## KSi$_2$P$_3$ (space group C2/c), point defect P$_{\mathrm{Si}}$, 8f site at (0.22, 0.44, 0.63), most favorable growth conditions for the defect
r2SCAN with HSE06 band edges results
midgap formation energy: 0.28 eV

## Sr$_3$Al$_2$P$_4$ (space group C2/c), point defect S$_{\mathrm{P}}$, 8f site at (0.16, 0.08, 0.58), most favorable growth conditions for the defect
r2SCAN with HSE06 band edges results
midgap formation energy: 0.62 eV